MS1 run on tetragonal Nb2NiRuSn2 in I-42d (remark: doubtful: it includes the strain energy of another functional's geometry) finished: ΔEf = -0.37 eV/atom